Computed values

## HfZrO4 (Pc), Ti migration by the interstitial mechanism, an ordered alloy, path: the lowest for long-range travel along one line, charge +2
DFT (r2SCAN) results
remark: depends on the cell's size; a change of spin could lower the barrier; a rival form or path lies close; the supercell may bias an open shell's anisotropy; not checked against measurements
lowest principal value of the saddle's elastic dipole less the ground state's orientation average (positive if it expands the crystal): -12.2 eV
middle principal value of the saddle's elastic dipole less the ground state's orientation average (positive if it expands the crystal): 0.4 eV
highest principal value of the saddle's elastic dipole less the ground state's orientation average (positive if it expands the crystal): 22.5 eV